Simulation summary

crystal; symmetry; system; method; remark; result
(11-20) Al2NP surface; P3m1, no. 156; 7.0 Å thick; GGA-PBE; -; "mean distance to the nearest neighbour 1.972 Å; distance between the film's outermost nuclei 6.387 Å; shortest distance between two atoms 1.816 Å"
(10-10) wurtzite CdO surface; P63mc, no. 186; 15.7 Å thick; GGA-PBEsol; -; "mean distance to the nearest neighbour 2.146 Å; distance between the film's outermost nuclei 13.64 Å; shortest distance between two atoms 2.077 Å"
PtFe3; -; (111) film, about 8 Å thick, with Au for the outermost Pt; GGA-PBEsol; -; "mean distance to the nearest neighbour 2.548 Å; height between the outermost atoms 6.625 Å; distance from a replaced site to the nearest atom of the rest of the film 2.605 Å"
InN; -; (110)-oriented slab, thickness ~8 Å, Ga replacing the outermost In atoms; GGA-PBEsol; -; "mean distance to the nearest neighbour 2.154 Å; height between the outermost atoms 6.256 Å; distance from a replaced site to the nearest atom of the rest of the film 2.071 Å"
(100) LiMnAs surface; P4/nmm, no. 129; 3.8 Å thick; GGA-PBEsol; not the ground state; "mean distance to the nearest neighbour 2.391 Å; distance between the film's outermost nuclei 2.308 Å; shortest distance between two atoms 2.321 Å"
(001) NbW2 surface; I4/mmm, no. 139; 9.7 Å thick; GGA-PBE; -; "mean distance to the nearest neighbour 2.700 Å; distance between the film's outermost nuclei 7.709 Å; shortest distance between two atoms 2.678 Å"
(100) ordered Hf0.25Ti0.75 surface; Imm2, no. 44; 6.0 Å thick; GGA-PBEsol; -; "mean distance to the nearest neighbour 2.759 Å; distance between the film's outermost nuclei 4.332 Å; shortest distance between two atoms 2.735 Å"
(010) ordered Ta0.75Nb0.25C surface; C2/m, no. 12; 6.3 Å thick; r²SCAN; -; "mean distance to the nearest neighbour 2.113 Å; distance between the film's outermost nuclei 4.712 Å; shortest distance between two atoms 2.066 Å"
MoReS4; Pm, no. 6; 2D form, thickness of 2 layers; PBE+D3(BJ); -; "mean distance to the nearest neighbour 2.388 Å; height between the outermost atoms 9.319 Å; mean spacing of the layers 6.030 Å"
(110) MgZrRuGa surface; F-43m, no. 216; 4.5 Å thick; GGA-PBEsol; -; "mean distance to the nearest neighbour 2.592 Å; distance between the film's outermost nuclei 2.768 Å; shortest distance between two atoms 2.475 Å"
(100) ordered ZnSe0.2Te0.8 surface; Imm2, no. 44; 6.4 Å thick; GGA-PBEsol; -; "mean distance to the nearest neighbour 2.513 Å; distance between the film's outermost nuclei 4.679 Å; shortest distance between two atoms 2.385 Å"
GeSiN2O; Cc; (010) surface, 11.3 Å film; GGA-PBEsol; -; "mean distance to the nearest neighbour 1.689 Å; distance between the film's outermost nuclei 9.982 Å; shortest distance between two atoms 1.619 Å"
(110) CdSiBi2 surface; I-42d, no. 122; 4.6 Å thick; r²SCAN; -; "mean distance to the nearest neighbour 2.658 Å; distance between the film's outermost nuclei 3.710 Å; shortest distance between two atoms 2.575 Å"
(001) Ni3Sn2Bi2 surface; C2/m, no. 12; 10.4 Å thick; GGA-PBEsol; -; "mean distance to the nearest neighbour 2.575 Å; distance between the film's outermost nuclei 8.739 Å; shortest distance between two atoms 2.449 Å"
(010) YScInN3 surface; Imm2, no. 44; 4.7 Å thick; GGA-PBE; -; "mean distance to the nearest neighbour 2.259 Å; distance between the film's outermost nuclei 2.610 Å; shortest distance between two atoms 2.158 Å"
(110) thortveitite-type In2Ge2O7 surface; C2/m, no. 12; 10.6 Å thick; GGA-PBE; -; "mean distance to the nearest neighbour 1.856 Å; distance between the film's outermost nuclei 9.927 Å; shortest distance between two atoms 1.772 Å"
(001) monoclinic ZrO2 surface; -; 10.6 Å thick; GGA-PBE; -; "mean distance to the nearest neighbour 2.015 Å; distance between the film's outermost nuclei 10.06 Å; shortest distance between two atoms 1.979 Å"
(110) NaAgO surface; I4/mmm, no. 139; 19.9 Å thick; GGA-PBEsol; -; "mean distance to the nearest neighbour 2.136 Å; distance between the film's outermost nuclei 17.72 Å; shortest distance between two atoms 2.031 Å"
1T-TiSe2; -; 2D form, thickness of 5 layers; PBE+D3(BJ); -; "mean distance to the nearest neighbour 2.543 Å; height between the outermost atoms 26.75 Å; mean spacing of the layers 5.902 Å"
(11-20) Co2NiSi6 surface; P-3m1, no. 164; 5.6 Å thick; r²SCAN; -; "mean distance to the nearest neighbour 2.278 Å; distance between the film's outermost nuclei 3.811 Å; shortest distance between two atoms 2.261 Å"
Sn2SSe2Te; Pm; sheet, 2 layers; r2SCAN+D3(BJ); -; "mean distance to the nearest neighbour 2.684 Å; height between the outermost atoms 9.787 Å; mean spacing of the layers 6.386 Å"
(010) TaW2Mo3 surface; Cmm2, no. 35; 9.0 Å thick; GGA-PBEsol; -; "mean distance to the nearest neighbour 2.681 Å; distance between the film's outermost nuclei 6.922 Å; shortest distance between two atoms 2.649 Å"
(11-20) ordered Sc0.5Ga0.5N surface; P3m1, no. 156; 8.5 Å thick; GGA-PBE; -; "mean distance to the nearest neighbour 1.963 Å; distance between the film's outermost nuclei 6.970 Å; shortest distance between two atoms 1.871 Å"
NiCoSi4; R-3m; (11-20) surface, 7.6 Å film; GGA-PBE; -; "mean distance to the nearest neighbour 2.322 Å; distance between the film's outermost nuclei 5.845 Å; shortest distance between two atoms 2.293 Å"
ScAlN2; C2/m; (010) surface, 4.5 Å film; GGA-PBEsol; -; "mean distance to the nearest neighbour 1.985 Å; distance between the film's outermost nuclei 3.042 Å; shortest distance between two atoms 1.911 Å"
(10-10) Na2LiGa3S3Se3 surface; P31m, no. 157; 11.1 Å thick; GGA-PBE; doubtful: the cells may differ in a second way, such as a distortion that only some of them made, so their differences needn't come from the stated change; "mean distance to the nearest neighbour 2.454 Å; distance between the film's outermost nuclei 12.59 Å; shortest distance between two atoms 2.321 Å"
CuSnO2; P4mm, no. 99; 2D form, thickness of 3 layers; rev-vdW-DF2; -; "mean distance to the nearest neighbour 2.021 Å; height between the outermost atoms 10.53 Å; mean spacing of the layers 4.483 Å"
TaV2W3; Cmmm; (010) surface, 8.9 Å film; LDA; -; "mean distance to the nearest neighbour 2.617 Å; distance between the film's outermost nuclei 6.847 Å; shortest distance between two atoms 2.582 Å"
(010) TaW surface; Cmmm, no. 65; 9.1 Å thick; GGA-PBEsol; -; "mean distance to the nearest neighbour 2.722 Å; distance between the film's outermost nuclei 6.897 Å; shortest distance between two atoms 2.676 Å"
(100) ordered In0.6Ga0.4Sb surface; C2, no. 5; 10.1 Å thick; GGA-PBEsol; -; "mean distance to the nearest neighbour 2.780 Å; distance between the film's outermost nuclei 8.983 Å; shortest distance between two atoms 2.681 Å"
(001) Pt2Al9 surface; P21/c, no. 14; 8.8 Å thick; GGA-PBEsol; -; "mean distance to the nearest neighbour 2.515 Å; distance between the film's outermost nuclei 8.497 Å; shortest distance between two atoms 2.472 Å"
(100) FeCo2Ni surface; I-4m2, no. 119; 5.2 Å thick; GGA-PBEsol; -; "mean distance to the nearest neighbour 2.420 Å; distance between the film's outermost nuclei 3.432 Å; shortest distance between two atoms 2.392 Å"